Calculated properties

crystal, symmetry, case, theory, remark, result
Hf2Te, C2/m, -, SOGGA, doubtful: it includes the strain energy of another functional's geometry, E_f -0.54 eV/atom
In2Ga2AlN5, C2, "(100) facet, 11.1 Å slab", DFT-HSE06, -, calculated smallest direct gap 1.419 eV
PtCuAl4, C2/m, "neutral vacancy on the Al sublattice (next to 1 Cu and 3 Pt), supercell size: 36 atoms, reference: pure elements", SevenNet-l3i5 (machine-learned potential), -, E_form 2.11 eV
BaInGa2Ge, C2, "(100) facet, 7.2 Å slab", HISS+SOC, doubtful, work function φ 3.84 eV
TaWS4, Pmmn, "sheet, 1 layer", r2SCAN+D3(BJ), -, mean NN distance 2.422 Å; height difference Δz between the highest and lowest atoms 3.117 Å; unit cell dimension a 3.258 Å; b lattice parameter 5.656 Å
Mn6Co5Pt, Immm, -, DFT-HSE06, -, density of states within about 0.4 eV of the Fermi energy 0.570 states/eV per atom; spin polarisation near the Fermi level -56.20 %; highest spin magnetic moment among all atomic sites 3.724 Bohr magnetons
MgCO3, P321, "neutral C interstitial, 45 atoms per supercell", optB88-vdW, -, calculated largest eigenvalue gap in the neighborhood of the Fermi level 1.891 eV; calculated ε(lowest unoccupied) − ε(highest occupied) 1.891 eV
VSe2, R3m, "two-dimensional structure, 1-layer-thick film", r2SCAN+D3(BJ), -, net spin moment 0.33 Bohr magnetons per atom
BaMgS2, Pnma, "(001) facet, 6.9 Å slab", rev-vdW-DF2, -, IP 5.89 eV
Ca2SiGeO6, Fm-3m, -, EV93, -, CBM effective mass 0.30 m_0
BaMg2P2O8, P-3, "(10-11) facet, 12.0 Å slab", HISS, -, IP 8.16 eV
Mg2Cd2S3Se, Cm, -, PET-OMat-S (machine-learned potential), -, Hill-averaged shear modulus G_H 17.42 GPa; Young's modulus (Voigt–Reuss–Hill average) 46.92 GPa; ν (Hill average) 0.347; polycrystalline longitudinal sound velocity 4.509 km/s; v_t (polycrystal) 2.183 km/s; Debye temperature (elastic) 248.2 K
Nb2O3, C2/c, "Ta substituting for Nb, doped with 12.5% tantalum", PBEsol+DMFT, -, largest paramagnetic-state d-shell local moment at long times 0.091 Bohr magnetons; largest instantaneous d-shell magnetic moment 1.511 Bohr magnetons
FeO, Fm-3m, -, DFT-PBEsol, -, net spin moment 2.00 Bohr magnetons per atom
ZrW2Cr3N6, P312, -, MACE-MPA-0 (machine-learned potential), -, incompressibility 305 GPa
Al2BP2As, P3m1, "Si substituting for Al (site 4 of 4), substitution level 1/16", DFT-r2SCAN, -, unit cell dimension a 3.703 Å; cell parameter along the c axis 18.45 Å; average distance from the dopant site to its 4 nearest neighbors 2.306 Å; volume change per atom -0.597 %